Computed values

## gas-phase reaction [Sc(OEt)3]2 → 2 Sc(OEt)3
a collision-limit estimate on r2SCAN-D4//PBE0-D3(BJ) results
remark: not checked against measurements
log10 of an upper bound on the high-pressure rate constant in s⁻¹ (200 °C): -5.6
log10 of an upper bound on the high-pressure rate constant in s⁻¹ (300 °C): -0.5
log10 of an upper bound on the high-pressure rate constant in s⁻¹ (400 °C): 3.0

## H-transfer step from adsorbed COOH to the Mo(321) surface, COOH* → CO₂* + H*
rev-vdW-DF2 results
remark: not checked against measurements
reaction energy (each species adsorbed separately): -1.23 eV

## H-transfer step from adsorbed CH₃CHCHCH₂ to the Rh(111) surface, CH₃CHCHCH₂* → CH₂CHCHCH₂* + H*
harmonic transition-state theory on rev-vdW-DF2 results
remark: this method missed its lab check on barriers
log10 of the forward rate constant in s⁻¹ (200 °C): 8.0
log10 of the forward rate constant in s⁻¹ (300 °C): 8.8
log10 of the forward rate constant in s⁻¹ (400 °C): 9.4
log10 of the backward rate constant in s⁻¹ (300 °C, per site at unit coverages): 6.6

## Mn substituting for Cu at the (211) twin boundary in θ-CuAl2, 1.36 solute atoms per nm²
PBEsol + Landauer transport results
remark: the same calculation in r2SCAN missed its lab check on pure metals' clean boundaries; may include another fault beside the boundary; what a magnetic solute adds depends strongly on the functional; the functionals differ on the solute's moment; may not be converged
specific resistance of one spin channel alone (spin up): 1.92 fΩ m²
specific resistance of one spin channel alone (spin down): 2.04 fΩ m²

## Si, point defect Cᵢ, in the lowest form on its migration path
GGA-PBEsol results
remark: the same calculation in r2SCAN missed its lab check
lowest principal value of the elastic dipole (positive if it expands the crystal) (charge 0): -5.0 eV
middle principal value of the elastic dipole (positive if it expands the crystal) (charge 0): 3.6 eV
highest principal value of the elastic dipole (positive if it expands the crystal) (charge 0): 13.4 eV

## the gas-phase reaction AsH2(NEtMe) → AsH3 + MeN=CHMe
ωB97M-V results
remark: not checked against measurements
activation enthalpy at 298 K (one step): 272.1 kJ/mol
Gibbs energy of activation at 298 K and 1 bar (one step): 272 kJ/mol
Gibbs energy of activation at 500 K and 1 bar (one step): 272 kJ/mol
Gibbs energy of activation at 700 K and 1 bar (one step): 272 kJ/mol
activation entropy at 298 K and 1 bar (one step): -1 J/(mol K)

## Al-terminated (100) surface of CsCl-type NiAl with one Ru adatom per supercell, 131 Å² surface cell
r²SCAN results
mean Al-Ru bond length between added atoms and the substrate: 2.42 Å
mean Ni-Ru bond length between added atoms and the substrate: 2.97 Å

## amorphous TiO2 with 4.1 OH per nm², tetrakis(dimethylamido)titanium adsorbed on a full inhibitor layer of (dimethylamino)trimethylsilane (bound by SiMe3(NMe2) + H* → SiC3H9* + C2H7N; 3.4 per nm²), 1.46 nm² cell
transition-state theory on HSE06-D3(BJ)//r2SCAN+rVV10 results
remark: not checked against measurements; one patch of a glass that a learned potential made; with estimated vibrations
log10 of the rate constant of molecular desorption in s⁻¹ (150 °C): 11.7

## ZnInGaO₄ (space group R3m), point defect W_Ga, ordered model, charge +3, no free-carrier scattering, 1e20 defects/cm³, averaged over directions
HSE06 (partly with r2SCAN force constants) + T-matrix and Boltzmann transport results
remark: the same calculation in r2SCAN missed its lab check on dopants that give free carriers; the real, disordered material conducts heat much less well
lattice thermal conductivity at 300 K (with only the defect's mass change): 21.8 W/(m K)

## CNH₂/W(110)
rev-vdW-DF2 results
remark: this method missed its lab check
formation energy (against CH4(g), NH3(g) and H2(g)): 0.21 eV

## CH₃CH₂CH₂C(ads) → CH₃CH₂CHC(ads) + H(ads) on Al-terminated Al₃Ti(110)
r2SCAN+rVV10//rev-vdW-DF2 results
remark: not checked against measurements
reaction energy (each species adsorbed separately): 0.26 eV

## baddeleyite-type (P21/c) ZrO₂ with Sn substituting 6.25% of the cations and uncompensated vacancies on 1.56% of the O sites, stress-free, one quasi-random Zr30Sn2O63 cell
r2SCAN+rVV10 results
mean Born effective charge of Sn: 4.00 e
mean Born effective charge of Zr: 5.31 e
mean Born effective charge of O: -2.66 e

## the aqueous equilibrium [Hf(OH)4(H2O)2] + C2H6O2 ⇌ [Hf(C2H5O2)(OH)3(H2O)] + 2 H2O, ligand, in any protonation state: ethylene glycol
r2SCAN-D4/SMD//B3LYP-D4 with 12 explicit outer waters results
remark: not checked against measurements, and ωB97M-V/SMD's mean absolute error on binding constants is 1.8 log units
log10 of the equilibrium constant at 25 °C: 2.2

## gaseous GeH2(iBu)⁺, singlet, cation of: dihydrido(isobutyl)germanium
ωB97X-D3(BJ) results
Ge-H distance (center to ligand): 1.524 Å
Ge-C distance (center to ligand): 1.914 Å
smallest C-Ge-H angle: 120 degrees
largest C-Ge-H angle: 124 degrees
H-Ge-H angle: 116 degrees

## NiSi2, (223) surface, fluorite structure, unreconstructed, terrace ending in a whole Si-Ni-Si layer, vicinal to (111), lowest-energy edge termination in PBEsol at midway chemical potentials, whose least coordinated atom is Si with 5 neighbours, stoichiometric
r2SCAN+rVV10 on rescaled PBEsol geometries results
remark: not checked against measurements
surface energy: 1.5 J/m²

## gas-phase reaction Pd(PMe3)3 → Pd(PMe3)2 + PMe3
ωB97M-V//PBE0-D3(BJ) results
remark: not checked against measurements
bond dissociation enthalpy at 298 K: 79.2 kJ/mol
Gibbs energy of reaction at 298 K and 1 bar: 35 kJ/mol
Gibbs energy of reaction at 500 K and 1 bar: 2 kJ/mol
Gibbs energy of reaction at 700 K and 1 bar: -30 kJ/mol

## the gas-phase reaction Li(NEt2) → LiH + EtN=CHMe
ωB97M-V//PBE0-D3(BJ) results
remark: not checked against measurements
reaction enthalpy at 298 K: 133.7 kJ/mol
Gibbs energy of reaction at 298 K and 1 bar: 90 kJ/mol
Gibbs energy of reaction at 500 K and 1 bar: 59 kJ/mol
Gibbs energy of reaction at 700 K and 1 bar: 27 kJ/mol

## surface reaction H₂O(ads) + O(ads) → 2 OH(ads) on Ru(101̄5)
harmonic transition-state theory on r2SCAN+rVV10//rev-vdW-DF2 results
remark: the same calculation in rev-vdW-DF2 missed its lab check on barriers; the barrier may be too low, as DFT didn't follow the whole path
log10 of the forward rate constant in s⁻¹ (200 °C, per site at unit coverages): 7.1
log10 of the forward rate constant in s⁻¹ (300 °C, per site at unit coverages): 7.8
log10 of the forward rate constant in s⁻¹ (400 °C, per site at unit coverages): 8.4
log10 of the backward rate constant in s⁻¹ (300 °C, per site at unit coverages): 4.2

## reaction of adsorbed cyclo[CCH₂CH₂CHCCH₂CH₂CH] with adsorbed O to adsorbed cyclo[CCH₂CH₂CHCCHCH₂CH] and OH on Ir(111)
harmonic transition-state theory on optB88-vdW//rev-vdW-DF2 results
remark: the same calculation in rev-vdW-DF2 missed its lab check on barriers
log10 of the forward rate constant in s⁻¹ (200 °C, per site at unit coverages): 1.0
log10 of the forward rate constant in s⁻¹ (300 °C, per site at unit coverages): 3.2
log10 of the forward rate constant in s⁻¹ (400 °C, per site at unit coverages): 4.7
log10 of the backward rate constant in s⁻¹ (300 °C, per site at unit coverages): 2.3

## cleavage of the GeI₃–Cl bond in gas-phase GeClI₃
ωB97M-V//ωB97X-D3(BJ) results
remark: not checked against measurements
bond dissociation energy at 0 K: 3.51 eV

## t-ZrO₂:Gd (P42/nmc) with 6.25% Gd on the cation sublattice and 1.56% charge-compensating V_O on the O sublattice, clamped to the polar phase's (111) plane at +2% biaxial strain, in its own lowest orientation, one quasi-random Zr30Gd2O63 cell
HSE06 on r2SCAN+rVV10 geometries results
remark: not checked against measurements; the tetragonal cell is distorted, and is tetragonal only on average; 4f levels left out
calculated band gap (counting any defect levels): 5.6 eV

## amorphous In-Ga-O with In:Ga = 3:1, O atom (bonded to 2 In and 1 Ga; 3.68 Å from the defect) at interstitial H (charge -1; as a hydroxyl; nearest metals In at 2.6 Å, In at 2.6 Å, In at 2.6 Å, In at 2.8 Å and In at 3.1 Å)
r²SCAN results
remark: not checked against measurements; a learned potential made the glass; it may ionize in a larger cell; metals trap two of the electrons, and in HSE06 such forms are almost never as stable as charge +1; includes a lasting rearrangement of the glass; without the cell's charged background, about 0.2 eV higher per unit of positive charge; with the core hole its sign may differ
initial-state O 1s binding-energy shift (relative to its element's mean in the defect-free film): -0.42 eV
initial-state O 1s binding-energy shift (relative to the same atom without the defect): -0.16 eV

## 1T-HfS₂, point defect Y_Hf, in the growth that favours it most, with chemical potentials relative to the elements of -5.89 eV for Y and -5.1 eV for Hf
r2SCAN+rVV10 with HSE06 band edges results
remark: not checked against measurements
formation energy with Fermi level at valence band top (charge +1): 2.18 eV
formation energy with Fermi level at valence band top (charge -1): 1.60 eV
formation energy with Fermi level in mid gap: 0.67 eV

## OH-terminated α-cristobalite SiO₂(101) bearing 4.9 single Si–OH groups per square nanometer, C atom (in a molecule with no bond to the surface; bonded to 4 C; one of 2 alike) of intact adsorbed 2,2,6,6-tetramethyl-3,5-heptanedione (enol), coverage 0.61 per nm²
PBEsol ΔSCF on r2SCAN+rVV10 geometries results
remark: not checked against measurements
core-level C 1s binding-energy shift (relative to C bonded to 4 C in gaseous Hthd, 1.53, 1.53, 1.54 and 1.54 Å from its heavy neighbours): 0.28 eV

## NiCuSb2 (space group P-3m1), (10-10) top surface, current in that plane and perpendicular to [-12-10], single crystal with fully diffuse surfaces
r2SCAN + a Boltzmann size-effect model results
remark: not checked against measurements; its bulk resistivity comes from a calculation that missed its lab check
square-wire resistivity at 295 K (5 nm wide): 48.4 μΩ cm
square-wire resistivity at 295 K (10 nm wide): 31.4 μΩ cm
square-wire resistivity at 295 K (20 nm wide): 22.4 μΩ cm

## neutral Al atom interacting with a neutral Rb atom in vacuum, lowest electronic state found, relative to the separate atoms
scalar-relativistic LDA results
remark: not checked against measurements
interaction energy (0.5 Å apart): 999.5 eV
interaction energy (0.6 Å apart): 570.4 eV
interaction energy (0.7 Å apart): 339.1 eV
interaction energy (0.8 Å apart): 216.6 eV
interaction energy (0.9 Å apart): 146.9 eV
interaction energy (1 Å apart): 102.5 eV

## Ta_Ru defect 4.3 Å beneath the Al-terminated (100) surface of RuAl
rev-vdW-DF2 results
remark: this method missed its lab check on pure metals
substitution energy (Ta taken from solid Ta, Ru returned to solid Ru): 0.46 eV

## gaseous ZnPh, name: phenylzinc
binary-encounter-Bethe (BEB) theory on Hartree-Fock orbitals with an ωB97M-V threshold results
remark: not checked against measurements
total electron-impact ionization cross section at 8 eV: 0.152 Å²
total electron-impact ionization cross section at 10 eV: 0.750 Å²
total electron-impact ionization cross section at 12 eV: 1.87 Å²
total electron-impact ionization cross section at 15 eV: 3.65 Å²
total electron-impact ionization cross section at 20 eV: 6.77 Å²
total electron-impact ionization cross section at 30 eV: 11.2 Å²

## SiH₂I₂ + SiH₄ → SiH₃SiHI₂ + H₂ (silylation, gas phase)
r2SCAN-D4//ωB97X-D3(BJ) results
remark: not checked against measurements
activation enthalpy at 298 K (from separated reactants, singlet path): 242.2 kJ/mol

## gas-phase dissociative electron attachment e⁻ + c-C3F6O → C3F5O (SMILES FC(F)(F)[C]1OC1(F)F) + F⁻, parent molecule: hexafluoropropylene oxide
r2SCAN-D4//ωB97X-D3(BJ) results
remark: not checked against measurements
thermochemical threshold energy at 0 K: 1.64 eV

## a 6-atom W cluster on bare GaN(10-10), lowest form found, unreacted with the surface
r2SCAN+rVV10 results
remark: this method missed its lab check; a larger cell may hold a lower, longer shape; rests on an intact structure that is metastable against reacting with the surface; the flat form isn't level
energy to split into adsorbed clusters of 4 and 2 atoms: 3.13 eV

## CsCl-type LiAg
TASK results
remark: not checked against measurements
ballistic conductance per area (across the (001) plane): 0.738 ×10¹⁵ S/m²
ballistic conductance per area (across the (110) plane): 0.718 ×10¹⁵ S/m²
ballistic conductance per area (across the (111) plane): 0.768 ×10¹⁵ S/m²
ballistic conductance per area (mean over all planes): 0.740 ×10¹⁵ S/m²